GGA-PBEsol run on Ti3Ru2Al in P4/mmm finished: lowest zone-center optical phonon frequency (negative if imaginary) = 121.9 cm⁻¹
r²SCAN run on hexagonal ZrCuAl in P6̄2m, No. 189 finished: lowest zone-center optical phonon frequency (negative if imaginary) = 136.3 cm⁻¹
GFN1-xTB (tight binding) run on monoclinic Ga₆PAs₅ in C2, No. 5 finished: lowest zone-center optical phonon frequency (negative if imaginary) = 63.49 cm⁻¹
GGA-PBEsol run on orthorhombic BaFe₂Ga₅ in Immm, No. 71 finished: lowest zone-center optical phonon frequency (negative if imaginary) = 54.87 cm⁻¹
SevenNet-l3i5 (machine-learned potential) run on orthorhombic Cd₃Cu₂O₅ in Immm, No. 71 finished: lowest zone-center optical phonon frequency (negative if imaginary) = -109.2 cm⁻¹
BEEF-vdW run on rhombohedral Rb₂K₂CdP₂ in R3̄m, No. 166 finished: lowest zone-center optical phonon frequency (negative if imaginary) = 43.36 cm⁻¹
DFT-LDA run on YAgO2 in R-3m finished: lowest zone-center optical phonon frequency (negative if imaginary) = 87.38 cm⁻¹
SevenNet-0 (machine-learned potential) run on tetragonal K₂VFCl₄ in P4/mmm, No. 123 finished: lowest zone-center optical phonon frequency (negative if imaginary) = -117.7 cm⁻¹
GGA-PBEsol run on Cs2U2O7 in C2/m, +1.5% biaxial strain in the (001) plane finished: lowest zone-center optical phonon frequency (negative if imaginary) = 38.61 cm⁻¹, mean electronic dielectric constant ε_∞ = 4.055, long-wavelength refractive index n_∞ averaged over polarisation directions = 2.014
PET-OMat-S (machine-learned potential) run on tetragonal In₅P₂As₃ in I4̄m2, No. 119 finished: lowest zone-center optical phonon frequency (negative if imaginary) = 44.72 cm⁻¹
PET-OMat-S (machine-learned potential) run on trigonal Co₃CuInBi in P3m1, No. 156 finished: lowest zone-center optical phonon frequency (negative if imaginary) = 80.94 cm⁻¹
GGA-PBEsol run on tetragonal Sc₂SnTe in I4̄2d, No. 122 finished: lowest zone-center optical phonon frequency (negative if imaginary) = -25.40 cm⁻¹
PET-OMat-S (machine-learned potential) run on rhombohedral HfCoNiSi₃ in R3m, No. 160 finished: lowest zone-center optical phonon frequency (negative if imaginary) = 107.4 cm⁻¹
rVV10 run on monoclinic C₄F₁₂O₅Sb₂ in C2/c, No. 15, 2 GPa finished: lowest zone-center optical phonon frequency (negative if imaginary) = 33.89 cm⁻¹
GGA-PBEsol run on tetragonal HgPbS₂ in P4̄m2, No. 115 finished: lowest zone-center optical phonon frequency (negative if imaginary) = 14.78 cm⁻¹
GGA-PBEsol run on trigonal B₆PN₃Sb₂ in P3m1, No. 156 finished: lowest zone-center optical phonon frequency (negative if imaginary) = -71.16 cm⁻¹
PET-OMat-S (machine-learned potential) run on tetragonal Mg₄Pt₃Al in P4/mmm, No. 123 finished: lowest zone-center optical phonon frequency (negative if imaginary) = 41.97 cm⁻¹
MEAM (force field) run on MnFe2Ni5 in Cmmm finished: lowest zone-center optical phonon frequency (negative if imaginary) = 99.65 cm⁻¹
GGA-PBEsol run on orthorhombic IrCo₂Cu₂Al in Imm2, No. 44 finished: lowest zone-center optical phonon frequency (negative if imaginary) = -128.3 cm⁻¹
MACE-MPA-0 (machine-learned potential) run on La2ScO2 in I4/mmm (remark: doubtful: it relaxed to a cell whose proportions differ from the given one's by over 8%) finished: lowest zone-center optical phonon frequency (negative if imaginary) = 44.24 cm⁻¹
r²SCAN run on tetragonal Fe₃GaAl₂ in P4/mmm, No. 123 (remark: doubtful: it relaxed to a cell whose proportions differ from the given one's by over 8%) finished: lowest zone-center optical phonon frequency (negative if imaginary) = 100.9 cm⁻¹
GGA-PBEsol run on tetragonal LiZrPtIn in P4/nmm, No. 129 finished: lowest zone-center optical phonon frequency (negative if imaginary) = 54.55 cm⁻¹
GGA-PBEsol run on hexagonal KBaAs in P6̄2m, No. 189 finished: lowest zone-center optical phonon frequency (negative if imaginary) = 41.73 cm⁻¹
SevenNet-0 (machine-learned potential) run on monoclinic Ru₅Pt₃ in C2/m, No. 12 finished: lowest zone-center optical phonon frequency (negative if imaginary) = -104.5 cm⁻¹
PET-OMat-S (machine-learned potential) run on trigonal InGa₂B₃As₆ in P3m1, No. 156 finished: lowest zone-center optical phonon frequency (negative if imaginary) = 31.14 cm⁻¹
rVV10 run on C4H8N10O8 in P-1, at 3 GPa finished: lowest zone-center optical phonon frequency (negative if imaginary) = 61.41 cm⁻¹
SevenNet-l3i5 (machine-learned potential) run on orthorhombic Zr₂ZnO in Cmcm, No. 63 finished: lowest zone-center optical phonon frequency (negative if imaginary) = 68.40 cm⁻¹
MACE-MPA-0 (machine-learned potential) run on Sc3WHf3N8 in R-3m finished: lowest zone-center optical phonon frequency (negative if imaginary) = 81.62 cm⁻¹
PET-OMat-S (machine-learned potential) run on W5Ag3 in C2/m finished: lowest zone-center optical phonon frequency (negative if imaginary) = 31.13 cm⁻¹
SevenNet-0 (machine-learned potential) run on monoclinic WP₄ in C2/c, No. 15 finished: lowest zone-center optical phonon frequency (negative if imaginary) = 36.38 cm⁻¹
r²SCAN run on NiMn2TiO6 in R3 finished: lowest zone-center optical phonon frequency (negative if imaginary) = 158.8 cm⁻¹
PET-MAD-S 1.6 (machine-learned potential) run on Zr2Sn in Pnma finished: lowest zone-center optical phonon frequency (negative if imaginary) = 57.01 cm⁻¹